Computed values

Task: estimate the r²SCAN result for a N dopant on an O site paired with an Y-site vacancy in C-type Y$_{2}$O$_{3}$ (charge state +4, C1 symmetry).
Answer: average distance between the defect N atom and 3 neighboring O atoms 1.255 Å and net integrated spin magnetization 0 Bohr magnetons